r²SCAN run on amorphous InGaZnO4 of low density (5.53 g/cm³), O atom (bonded to 1 In, 1 Ga and 1 Zn at 1.79 to 2.16 Å), defect-free, quenched sample 6 (remark: such values missed their lab check; a learned potential made the glass) finished: quadrupole coupling C_Q of ¹⁷O = -5.36 MHz, field-gradient asymmetry η = 0.80